Calculated properties

[r²SCAN] thenardite-type Cd2SiO4, (010) surface plane, terminated by 2 O over Cd, from the bulk band edges: valence band maximum below the vacuum level = 7.62 eV